First-principles data

| Compound | Symmetry | System | Functional | Remark | on-site force constant of Fe along the softest direction [eV/Å²] | Fe self-force constant in the principal direction of intermediate stiffness [eV/Å²] | Largest eigenvalue of the on-site force-constant matrix of Fe [eV/Å²] |
|---|---|---|---|---|---|---|---|
| 4H-SiC | P63mc | Fe on C's site, 4H polytype, quasi-cubic (k) C site, charge +1, 1 unpaired electron, Fe relaxed off the site, like an interstitial beside a vacancy | PBEsol | from a small supercell, whose images affect the defect strongly | 9.0 | 21.2 | 26.2 |